Compound; Symmetry; Case; Theory; Remark; Result
LaCo2; Fd-3m; Rh substituting for Co, 25% Rh; r²SCAN; -; "DOS near EF (about ±0.4 eV) 0.839 states/eV per atom; spin polarisation in the vicinity of the Fermi level -51.46 %; total magnetic moment per cell 3.11 μ_B; largest local magnetic moment (spin contribution) 1.524 μ_B"
SrSn₂Se₃; P3̄m1, #164; (101̄0) slab, 3.7 Å thick layer; r²SCAN; -; computed energy band gap 0.81 eV
Au₅Cu₄Al; P4/mmm, #123; Pd-on-Au substitution (PdAu) (next to 2 Au and 8 Cu), site fraction 1/20; PET-OMAD-S (machine-learned potential); -; ΔE_sub -0.24 eV
Ta₂WVS₈; P3m1, #156; P-on-S substitution (P_S) (site 6 of 8), site fraction 1/24; r²SCAN; doubtful: it includes the strain energy of another functional's geometry; ΔE_sub 1.82 eV
Ni₂In₃; P3̄m1, #164; Ta-on-Ni substitution (TaNi), site fraction 1/12; HSE06; doubtful; ΔE_sub 2.50 eV
RhAuIn4; P4/mmm; (101) surface, 7.4 Å film; PBEsol; -; electron work function 4.14 eV
Ru₄CuAl₅; -; film with its surfaces parallel to the (110) planes, ~9 Å thick ({310} of the parent cubic lattice), outermost Ru replaced by Ni; PBEsol; -; DOS near EF (about ±0.2 eV) 0.511 states/eV per atom
Mo₄S₇Te; P3m1, #156; neutral S monovacancy (VS) (site 6 of 7), 36-atom simulation cell; rVV10; -; computed occupied-unoccupied gap 0.031 eV
In2Ga2AlAs5; I-4m2; (100) surface, 8.2 Å film; r²SCAN; -; surface energy σ 0.66 J m-2
ZnPSeS₂; C2/m, #12; -; HSE06+D3; -; atomic volume 21.4 Å3/atom
C₃NH₅Br; -; two-dimensional structure; PBEsol+D3(BJ); -; "computed largest spacing between adjacent energy levels near the Fermi level 3.801 eV; computed occupied-unoccupied gap 3.801 eV"
Ti₃AuC; Pm3̄m, #221; Si-on-C substitution (SiC), site fraction 1/8; PBEsol; -; DOS near EF (about ±0.4 eV) 0.807 states/eV per atom